Calculated properties

monoclinic CsCo3O6 (C2/m, #12)
functional: hybrid DFT (HSE06)
calculated band gap: 0.00 eV

orthorhombic ordered InAs0.75Sb0.25 (Pmm2, #25), neutral F in an interstitial position, 32-atom cell, from the pure elements
functional: r²SCAN+D4
defect formation energy: -2.71 eV

rhombohedral Pb3Sn2S2Se3 (11-20) (R3m, #160), 8.4 Å film
functional: hybrid DFT (HSE06)
mean NN distance: 2.726 Å
vertical distance between the film's topmost and bottommost nuclei: 6.835 Å
min. internuclear distance: 2.633 Å

tetragonal CaLa2Zn (P4/mmm, #123), neutral Zn vacancy, 32-atom cell
functional: optPBE-vdW
mean density of states in a window of roughly ±0.4 eV centred on E_F: 1.372 states/eV per atom